Computed values

## initially unpassivated InP(110) with oxygen adsorbed to an areal density of 8.2 atoms/nm², reaction H2O(g) → O(surface) + H2(g), 1.47 nm² surface cell
RPBE//r2SCAN+rVV10 results
remark: r2SCAN+rVV10 missed its lab check on metals; a rebuilt layer, which a real surface needn't reach
mean reaction energy between zero coverage and this coverage: -0.29 eV

## single-layer MoS2 with 5.7 adsorbed H atoms per nm², reaction 1/2 H2(g) → H(surface), 1.40 nm² surface cell
RPBE//r2SCAN+rVV10 results
remark: not checked against measurements; a rebuilt layer, which a real surface needn't reach; its electronic state is in doubt
mean reaction energy between zero coverage and this coverage: 1.11 eV
mean reaction energy between 2.9 nm⁻² and this coverage: 1.05 eV

## Si(111)(2×2) + 3.9 Br/nm², adsorbed on the bare adatom–rest-atom surface, reaction HBr(g) → Br(surface) + 1/2 H2(g), 1.53 nm² surface cell
HSE06//r2SCAN+rVV10 results
remark: r2SCAN+rVV10 missed its lab check on metals
mean reaction energy between zero coverage and this coverage: -1.76 eV

## initially clean Au(111) after adsorption of 13.7 O atoms per nm², reaction O(g) → O(surface), 0.87 nm² surface cell
RPBE//r2SCAN+rVV10 results
remark: r2SCAN+rVV10 missed its lab check; a rebuilt layer, which a real surface needn't reach
mean reaction energy between zero coverage and this coverage: -2.62 eV

## initially clean Ru(10-10) after adsorption of 1.1 Br atoms per nm², reaction Br(g) → Br(surface), 0.92 nm² surface cell
RPBE//r2SCAN+rVV10 results
remark: r2SCAN+rVV10 missed its lab check; r2SCAN+rVV10's magnetism here may be an artefact
mean reaction energy between zero coverage and this coverage: -3.18 eV

## H-terminated 4H-SiC(000-1) (one H per top C) with 6.1 H per nm² replaced by Br, reaction H(surface) + HBr(g) → Br(surface) + H2(g), 0.98 nm² surface cell
RPBE//r2SCAN+rVV10 results
remark: r2SCAN+rVV10 missed its lab check on metals; on the hexagonally stacked one of this polytype's two terraces
mean reaction energy between zero coverage and this coverage: 1.19 eV
mean reaction energy between 3.1 nm⁻² and this coverage: 1.54 eV

## initially bare rutile GeO2(110), after replacing 2.8 O per nm² by S, reaction O(surface) + H2S(g) → S(surface) + H2O(g), 1.07 nm² surface cell
RPBE//r2SCAN+rVV10 results
remark: not checked against measurements; sensitive to the slab's thickness
mean reaction energy between zero coverage and this coverage: 0.24 eV
mean reaction energy between 1.9 nm⁻² and this coverage: 0.40 eV

## initially clean NiSi(010) (Pnma setting, b the shortest axis) after adsorption of 7.1 S/nm², reaction S(g) → S(surface), 1.13 nm² surface cell
r2SCAN+rVV10 results
remark: not checked against measurements; a rebuilt layer, which a real surface needn't reach; the starting surface has a lower form
mean reaction energy between zero coverage and this coverage: -4.94 eV

## initially unpassivated ZrN(100) with chlorine adsorbed to an areal density of 4.8 atoms/nm², reaction 1/2 Cl2(g) → Cl(surface), 0.84 nm² surface cell
rev-vdW-DF2//r2SCAN+rVV10 results
remark: not checked against measurements
mean reaction energy between zero coverage and this coverage: -2.93 eV
mean reaction energy between 2.4 nm⁻² and this coverage: -2.81 eV

## formerly bare VN(100) after exchanging 6.0 N per nm² for Cl at 3 Cl per N, reaction N(surface) + 3/2 Cl2(g) → 3 Cl(surface) + 1/2 N2(g), 0.67 nm² surface cell
RPBE//r2SCAN+rVV10 results
remark: not checked against measurements; a rebuilt layer, which a real surface needn't reach; its electronic state is in doubt
mean reaction energy between zero coverage and this coverage: -2.60 eV

## Ge(100) slab with Cl surface coverage of 7.8 atoms per square nanometre, built from the bare p(2×2) surface with buckled dimers, reaction 1/2 Cl2(g) → Cl(surface), 1.28 nm² surface cell
HSE06//r2SCAN+rVV10 results
remark: r2SCAN+rVV10 missed its lab check on metals; a rebuilt layer, which a real surface needn't reach
mean reaction energy between zero coverage and this coverage: -1.77 eV
mean reaction energy between 6.2 nm⁻² and this coverage: -0.63 eV

## formerly bare GaN(10-10) after exchanging 1.0 N per nm² for F at 3 F per N, reaction N(surface) + 3 HF(g) → 3 F(surface) + NH3(g), 0.99 nm² surface cell
RPBE//r2SCAN+rVV10 results
remark: not checked against measurements
mean reaction energy between zero coverage and this coverage: -3.62 eV